First-principles data

Conduction electrons in elpasolite cesium lithium yttrium chloride was studied in r2SCAN + spin-orbit coupling, where its 900 K Seebeck coefficient when doped to 1e+18 carriers per cubic centimeter equals -796 μV K⁻¹, its 900 K Seebeck coefficient when doped to 1e+19 carriers per cubic centimeter equals -597 μV K⁻¹, its 900 K Seebeck coefficient when doped to 1e+20 carriers per cubic centimeter equals -399 μV K⁻¹ and its 900 K Seebeck coefficient when doped to 1e+21 carriers per cubic centimeter equals -205 μV K⁻¹.
orthorhombic SrSiO3 (strontium metasilicate) (Pna2_1) (600 K) was studied in r2SCAN, where its median v_g (heat carriers, lowest-κ direction) equals 2.1 km/s and its median relaxation time τ of the heat carriers in the most thermally resistive direction equals 3.6 ps.
rhombohedral HgGa2Se2 (mercury gallium selenide) (R-3m) was studied in HSE06 + spin-orbit coupling, where its thermopower S (undoped, a direction, 900 K) equals -815 μV K⁻¹ and its Seebeck coefficient along c at zero doping and T = 900 K equals 338 μV K⁻¹.
Within r2SCAN, K3Si(NO3)F6 (P63/mmc) is found to have an average phonon frequency of the K atoms of 120 cm^-1, an average phonon frequency of the Si atoms of 569 cm^-1, an average phonon frequency of the N atoms of 938 cm^-1, an average phonon frequency of the O atoms of 469 cm^-1 and an average phonon frequency of the F atoms of 341 cm^-1.
rhombohedral CsAuF6 (cesium hexafluoroaurate) (R-3) was studied in r2SCAN, where its dω/dP of the highest-frequency phonon equals 3.3 cm-1/GPa, its Grüneisen parameter of the highest-frequency mode equals 0.08, its min. Grüneisen γ (modes ≥ 50 cm-1) equals 0.08 and its K equals 15 GPa.
monoclinic CaAl2O4 (monocalcium aluminate) (P2_1/m) was studied in r2SCAN, where its dω/dP of the highest-frequency phonon equals 6.4 cm-1/GPa, its Grüneisen parameter of the highest-frequency mode equals 1.43, its min. Grüneisen γ (modes ≥ 50 cm-1) equals 0.53 and its K equals 168 GPa.
triclinic SrMg2(AsO4)2 (P-1) (300 K) was studied in r2SCAN, where its 50% thermal conductivity accumulation frequency equals 58 cm^-1 and its 90% thermal conductivity accumulation frequency equals 154 cm^-1.
Within r2SCAN, LuY7O12 (I212121) is found to have a root-mean-square displacement of Lu along one axis at 0 K of 0.029 Å, a root-mean-square displacement of Y along one axis at 0 K of 0.034 Å and a root-mean-square displacement of O along one axis at 0 K of 0.054 Å.